Computed values

At the MACE-MPA-0 (machine-learned potential) level, rhombohedral Al₃YO₆ (R3, No. 146) shows a volume of 10 Å3/atom.